## amorphous SnO2, reaction Sn-O + H2O → Sn-OH + H-O of one molecule with one Sn-O bond, at one 2.04 Å bond picked as typical, with the attacked Sn bonded to 7 O, and the leaving O to 3 Sn at angles of 109° and 133° to the bond, in the product
r²SCAN+rVV10 results
remark: a learned potential made the glass; other bonds change too
Sn(attacked)–O(leaving) distance: 3.40 Å
distance between the attacked Sn and the O of the molecule: 2.03 Å
O–H distance (O from the molecule, H the transferred atom): 2.05 Å
separation between the departing oxygen and the hydrogen being transferred: 0.96 Å